Computed values

## VAlO₄ (P2/c)
r²SCAN+rVV10 results
density: 4.34 g/cm³
decomposition energy (negative if stable): 33 meV/atom
atomization energy per atom: 6.20 eV/atom

## LaI₃ (Cmcm)
r²SCAN+rVV10 results
density: 5.52 g/cm³
decomposition energy (negative if stable): -187 meV/atom
atomization energy per atom: 3.92 eV/atom
measured: density = 5.6 g/cm³ (orthorhombic, 298 K), cohesive energy = 3.67 eV per atom (heats of formation)

## CsHg2ScCl6 (C2/m)
r²SCAN+rVV10 results
density: 4.90 g/cm³
decomposition energy (negative if stable): 54 meV/atom
atomization energy per atom: 3.20 eV/atom

## RbNaBr2 (R-3m)
r²SCAN+rVV10 results
density: 3.45 g/cm³
decomposition energy (negative if stable): 29 meV/atom
atomization energy per atom: 3.10 eV/atom

## Al₅Ga₂Mg₂Sc (Cmmm)
r2SCAN results
density: 3.48 g/cm³
decomposition energy (negative if stable): 65 meV/atom
atomization energy per atom: 3.31 eV/atom
N(EF): 0.38 per eV per atom

## GaMoTi₂ (Fm-3m)
r2SCAN results
density: 6.97 g/cm³
atomization energy per atom: 4.84 eV/atom
N(EF): 0.65 per eV per atom

## NaCu3P (P4/nmm), no spin
r²SCAN+rVV10 results
density: 5.60 g/cm³
atomization energy per atom: 3.61 eV/atom
N(EF): 0.338 per eV per atom

## BaLiBr₃ (Cmcm)
r²SCAN+rVV10 results
density: 4.49 g/cm³
decomposition energy (negative if stable): 22 meV/atom
atomization energy per atom: 3.87 eV/atom

## MgCsAs (P4/nmm)
r²SCAN+rVV10 results
density: 4.25 g/cm³
decomposition energy (negative if stable): -153 meV/atom
atomization energy per atom: 2.74 eV/atom

## CaBaSi₄ (P-3m1)
r2SCAN results
density: 3.43 g/cm³
atomization energy per atom: 4.21 eV/atom
N(EF): 0.203 per eV per atom

## orthorhombic Ba₂SiO₄ (Pnma)
r2SCAN results
density: 5.44 g/cm³
decomposition energy (negative if stable): -76 meV/atom
atomization energy per atom: 6.14 eV/atom
measured: density = 5.4 g/cm³

## ThLiSi (P-62m)
r2SCAN results
density: 6.80 g/cm³
decomposition energy (negative if stable): 53 meV/atom
atomization energy per atom: 4.54 eV/atom
N(EF): 0.58 per eV per atom